bare monoclinic HfO2(-111), surface Hf atom (bonded to 6 O, and to F of the adsorbate; 0.9 Å below the adsorbate-free surface's top heavy atom) beside intact adsorbed ClF3, coverage 0.76 per nm² by r²SCAN+rVV10 (remark: at best metastable, as a reacted form is lower) -> shortest Hf–O bond 1.98 Å, Hf-O bond length (max) 2.39 Å, bond length between surface Hf and adsorbate F 2.29 Å